Calculated properties

atomic F on NH-precovered Ru(0001) (9.8 NH/nm²), 1.02 nm² surface supercell; rev-vdW-DF2 (remark: the layer rearranges into a higher form than its reference, and a lower one may exist); nearest surface Ru distance from adsorbate F: 2.02 Å